First-principles data

Within HISS, H interstitial near the amorphous La₂O₃/amorphous SiO₂ interface (in amorphous La₂O₃, 5.5 Å away from interface 1, relaxed coordination 1 × La + 1 × O in charge state +2 and 4 × La in charge state -1) (remark: one site in one model; a metastable level in HSE06; the glass itself may hold the carrier; includes a wider rearrangement of the stack; the H stays a proton, with its electrons on the stack's own atoms; not converged with the cell's size; its depth differs with its charge; the same calculation in HSE06 missed its lab check) is found to have a transition level above valence band of amorphous La2O3 (+1/0) of 5.07 eV.